Within PBE0-D3(BJ) on r2SCAN+rVV10 geometries, one CH4 molecule in SiO$_{2}$ (amorphous) (most favorable site in one cell, center to nearest glass atom 3.51 Å before insertion, shortest contact after insertion 2.87 Å for H–O) (remark: not checked against measurements; a learned potential made the glass) is found to have an incorporation energy relative to the isolated gas species (negative if bound) of -0.40 eV.